DFT results

Compound  Symmetry  Functional  Mean atomic volume [Å^3/atom]
Tc2Sm2O7  Fd-3m, No. 227  r²SCAN  13
AlTiOs2  Fm-3m, No. 225  r²SCAN  14
TcRuBr2Cl4  C2/m, No. 12  r2SCAN+rVV10  25
LaHS  P63/mmc  HSEsol  17